Simulation summary

crystal  space group  system  functional  remark  result
SiC  P6_3mc  PKA on the C sublattice, 4H polytype, PKA on one of the inequivalent sites with 4 Si nearest neighbors, 192-atom supercell at 0 K, recoil along [-1 0.52 0.48 0.73], 45° from the direction to a bonded neighbor, impact parameter 0.9 Å with the Si atom 4.3 Å ahead, single trajectory at a PKA energy of 27.1 eV  r²SCAN molecular dynamics  -  kinetic energy of the struck atom (at 23.77 fs) 4.39 eV; kinetic energy of the struck atom (at 35.57 fs) 1.24 eV; kinetic energy of the struck atom (at 53.82 fs) 0.76 eV; kinetic energy of the struck atom (at 81.29 fs) 0.12 eV; kinetic energy of the struck atom (at 121.29 fs) 0.20 eV; kinetic energy of the struck atom (at 182.94 fs) 0.03 eV
Mo  Im-3m  Ta_Mo at a ⟨100⟩-type edge dislocation, dislocation with b = ⟨100⟩ lying along ⟨011⟩ in the (011) slip plane, defect–image distance 8.9 Å along the line  r²SCAN on PBEsol geometries  this method missed its lab check in other metals  binding energy to the dislocation (positive if they attract) 0.24 eV
hydroxyl-terminated monoclinic HfO2(-111) with 2.3 terminal and 2.3 bridged OH per nm²  -  band of the Hf-O stretch of O bonded to Hf and Mo (mixed with the skeletal bend at Mo bonded to five O; the lower in wavenumber of 2 such; 3 modes per cell) at the reacting site after the step O-MoO2Cl* + H2O → O-MoO2(OH)* + HCl (earlier: MoO2Cl2 binds at O-H and loses Cl as HCl), A_cell = 1.3 nm²  r²SCAN+rVV10  such values missed their lab check in r2SCAN+rVV10; the product may have lower forms; less sure, as it couples to atoms that were held  harmonic wavenumber (intensity-weighted mean) 374 cm-1; harmonic wavenumber with D in place of H 355 cm-1
(101)-oriented alpha-cristobalite SiO2 with 4.9 Q3 Si-OH surface sites per nm²  -  band of the Si-O stretch of O bonded to Hf and Si (one mode per cell) at the reacting site after the step O-H* + HfCp(NMe2)3 → O-Hf(NMe2)3* + CpH, A_cell = 1.6 nm²  r²SCAN+rVV10  not checked against measurements; the product may have lower forms  infrared intensity (per cell, field normal to the surface) 290 km/mol
Si32P4O74 model of phosphosilicate glass with one phosphorus atom per eight silicon atoms  -  reaction P-O + HBr → P-Br + H-O of one molecule with one P-O bond, for cleavage of one typical 1.55 Å bond between the P under attack (bound to 4 O) and the departing O (bound to 1 P and 1 Si, bond angle 152°)  r²SCAN on r²SCAN+rVV10 geometries  not checked against measurements; the glass is a bond-switching model  energy of the molecule beside the bond before it reacts (relative to the free gas and the empty glass) 0.26 eV
second transition state in the aqueous oxidation of the Si-H bond of SiF3-H by H2O2 with NH3  -  3 further explicit waters, etchant at 1 mol/L, its parts already together, multistep oxidation; at this point: Si-O forms  ωB97M-V/SMD//B3LYP-D4  -  Si-H Wiberg bond order (bond to the leaving group) 0.81; intrinsic atomic orbital charge on the central Si 1.74 e; intrinsic atomic orbital charge on the leaving H -0.27 e; Si-O Wiberg bond order (forming bond) 0.09
2H-MoSe2 (P63/mmc) with V on 4.17% of the Mo sites (6.7×10²⁰ cm⁻³)  -  bulk layered crystal, periodic array of neutral dopants, at the undoped r2SCAN+rVV10 lattice, no spin-orbit coupling  TASK on r²SCAN+rVV10 geometries  the same calculation in HSE06 missed its lab check; the sampled k-points may miss some valleys  optical effective mass (undoped host with as many holes in jellium) 0.951 m_e; unscreened plasma energy (undoped host with as many holes in jellium) 0.988 eV
the reaction Si2H6* + Cl* → SiH3SiH2* + HCl* on Ni/Si-terminated NiSi(010) (axes b < a < c)  -  -  r²SCAN+rVV10//rev-vdW-DF2  not checked against measurements; an adsorbate has partly split  reaction energy (each species adsorbed separately) 0.92 eV
wurtzite GaN  P6_3mc  gallium-site lithium, neutral defect with 2 unpaired electrons  HSE06 (partly with r²SCAN force constants) + T-matrix  not checked against measurements; leaves out scattering by the defect's spin or reorientation; the change in the bonds probably reaches beyond the atoms calculated; from a small supercell, whose images affect the defect strongly; rough, as its distortion may be an artifact of one k-point  lowest resonant phonon-scattering frequency (sharp or broad, from the scattering phase shifts) 8.0 THz
amorphous multicomponent oxide with In, Ga and Zn cations in a mole ratio of 2:1:2  -  H atom (neighbours Ga at 1.62 Å (which has 3 O), Zn at 1.77 Å (3 O); nearest O at 2.79 and 2.83 Å) at an O vacancy holding one H (charge +1; as H on metal; the missing O was bonded to 1 In, 1 Ga and 1 Zn; nearest metals Ga at 1.9 Å, Zn at 2.2 Å, Zn at 2.7 Å, In at 3.0 Å and Ga at 3.7 Å)  HSE06 on r²SCAN geometries  such values missed their lab check, which had only other elements; a learned potential made the glass  quadrupole coupling C_Q of ²H 0.080 MHz; field-gradient asymmetry η 0.23
the reaction Rh(acac)(CO)2(g) + 3 HCOOH(g) → Rh(s) + 10 CO(g) + 13/2 H2(g)  -  acac: acetylacetonate  r²SCAN+rVV10//rev-vdW-DF2  this method missed its lab check, putting depositions too far uphill  electronic reaction energy 12.97 eV; reaction free energy with each gas at 1 bar (200 °C) 2.81 eV; reaction free energy with each gas at 1 bar (300 °C) 1.08 eV; reaction free energy with each gas at 1 bar (400 °C) -0.66 eV
AlAs  F-43m  [210] tensile deformation with full transverse and shear relaxation  DFT-r2SCAN  -  volume change (at 30% tensile strain) 6.5 %
β-Ga2O3  C2/m  Ge on Ga's site next to Zn on Ga's site, charge +1, spin 1/2, on the Ga site with 4 O at a mean 1.84 Å and the Ga site with 4 O at a mean 1.84 Å, about C1 symmetry, nucleus: Ga with 6 O at 1.93 to 2.07 Å, 2.03 Å from the atom with the most spin  PBEsol on HSE06 geometries  the sign means little, as η is near 1  quadrupole coupling eQVzz/h of ⁶⁹Ga 10.5 MHz
BaZrO3  Pm-3m  (110) surface, cubic perovskite structure, 17.8 Å slab, relaxed in the 1×1 cell, a cut that shares one atomic plane's atoms between the two sides, with O outermost on both sides, for the Zr atom 1.08 Å below the outermost atom  DFT-r2SCAN  -  outward displacement from the bulk site -0.05 Å; lateral displacement from the bulk site 0.19 Å; Bader charge 2.51 e; shortest Zr-O distance 1.92 Å
ninth intermediate in the aqueous cleavage of the Si-N bond of Si(NH2)3-N(SiH3)2 (a cluster model of silicon nitride) by HF with H3PO4  -  3 further explicit waters, etchant at 1 mol/L, its parts already together, associative path; at this point: adduct  ωB97M-V/SMD//B3LYP-D4  -  Si-N Wiberg bond order (bond to the leaving group) 0.46; intrinsic atomic orbital charge on the central Si 1.77 e; intrinsic atomic orbital charge on the leaving N -1.10 e
oxygen vacancy near the interface of a HfO2/SiO2 bilayer on (001)-oriented Si0.75Ge0.25 strained to the lattice parameter of Si  -  1.2 Å into the amorphous SiO2 from interface 1, the upper (001) face of Si0.75Ge0.25 against SiO2, total charge 0, reaction: Si-Si + H2O → Si-OH + H-Si  HISS + transition-state theory with a kT/h prefactor  one path at one site in one model; may include a change elsewhere in the stack; not checked against measurements  log10 of the zero-point-corrected forward rate per second (at 125 °C) 7.4; log10 of the zero-point-corrected forward rate per second (at 400 °C) 9.9; log10 of the zero-point-corrected reverse rate per second (at 125 °C) -25.4; log10 of the zero-point-corrected reverse rate per second (at 400 °C) -9.5
clean monoclinic ZrO2(-111) surface  -  band of the symmetric C-H stretch of CH3 bonded to N (one mode per cell) at the reacting site after the step SiMe3(NMe2) → SiMe3* + NMe2*, A_cell = 1.3 nm²  DFT-PBEsol  the product may have lower forms  mean length of the stretching bonds 1.110 Å
amorphous multicomponent oxide with In, Ga and Zn cations in a mole ratio of 2:1:3  -  O atom (neighbours Ga at 1.90 Å (which has 4 O), Zn at 2.00 Å (4 O), Zn at 2.08 Å (4 O), In at 2.45 Å (6 O), Zn at 2.50 Å (5 O)), defect-free, melt-quenched sample 4, broadened by 1 eV, energy scale aligned to the experimental peak of ZnO  LAK with a full core hole on r²SCAN geometries  such values missed their lab check; a learned potential made the glass  onset of the O K-edge absorption (where the cross-section reaches 0.25 Mb) 532.37 eV; centroid of the O K-edge absorption (over 528 to 548 eV) 538.08 eV; peak energy of the O K-edge absorption (1st of 2 peaks) 534.7 eV; peak energy of the O K-edge absorption (2nd of 2 peaks) 537.2 eV
Ru(0001), with a quarter layer of O in hcp hollows (2×2)  -  band of the C-C stretch of CH bonded to two C and Pt (mixed with the bend of CH bonded to two C and Pt; C-C stretch of CH2 bonded to C and Ru; the 4th highest in wavenumber of 4 such; one mode per cell) at the reacting site after the step Pt(MeCp)Me3 → C9H15Pt* + H* (Pt(MeCp)Me3 dissociates at a C-H bond of the ring's methyl), 1.0 nm² cell  rev-vdW-DF2  the product may have lower forms  mean length of the stretching bonds 1.429 Å
diamond-cubic Ge  -  substitutional titanium dopant  DFT-r2SCAN  -  Bader charge of the Ti atom (defect charge -1) 1.28 e
P42/nmc tetragonal Hf0.5Zr0.5O2 containing 6.25% lanthanum and 6.25% tantalum on the metal sites  -  coherent with the (001) plane of the polar phase at -2% biaxial strain, in its own most stable orientation, one SQS supercell (Hf14Zr14La2Ta2O64)  DFT-r2SCAN  the same calculation in r2SCAN+rVV10 missed its lab check; the tetragonal cell has distorted in this method  energy relative to the polar Pca21 film 1.7 meV per formula unit
amorphous In-Ga-Zn oxide (In:Ga:Zn = 4:1:1)  -  O atom (neighbours In at 2.10 Å (which has 6 O), In at 2.22 Å (6 O), In at 2.24 Å (6 O), In at 2.30 Å (5 O); 2.74 Å from the defect) at an O vacancy holding one H (charge -1; as H on metal; the missing O was bonded to 4 In; nearest metals In at 1.9 Å, In at 1.9 Å, In at 2.2 Å, In at 2.7 Å and In at 3.9 Å)  HSE06 ΔSCF on r²SCAN geometries  not checked against measurements; a learned potential made the glass; it may ionize in a larger cell; metals trap two of the electrons, and in HSE06 such forms are almost never as stable as charge +1; without the cell's charged background, about 0.2 eV higher per unit of positive charge  core-level O 1s binding-energy shift (relative to its element's mean in the defect-free film) -0.27 eV
CoReB  Pnma  -  DFT-HSE06  not checked against measurements; the lattice has imaginary phonons at 295 K in one or more functionals; this method has a lower state, which isn't used  ballistic conductance per area (across the (001) plane) 0.474 ×10¹⁵ S/m²; ballistic conductance per area (across the (100) plane) 0.354 ×10¹⁵ S/m²; ballistic conductance per area (across the (010) plane) 0.655 ×10¹⁵ S/m²; ballistic conductance per area (across the (110) plane) 0.592 ×10¹⁵ S/m²; ballistic conductance per area (across the (101) plane) 0.413 ×10¹⁵ S/m²; ballistic conductance per area (across the (011) plane) 0.617 ×10¹⁵ S/m²
amorphous In-Ga oxide (In:Ga = 1:2)  -  O atom (bonded to 3 Ga; to 1 In and 3 Ga without the defect; 3.42 Å from the defect) at an O vacancy (charge +2; the missing O was bonded to 3 In and 1 Ga; nearest metals Ga at 2.3 Å, In at 2.3 Å, In at 2.4 Å, In at 2.7 Å and Ga at 2.9 Å)  HSE06 on r²SCAN geometries  such values missed their lab check; a learned potential made the glass  quadrupole coupling C_Q of ¹⁷O 4.20 MHz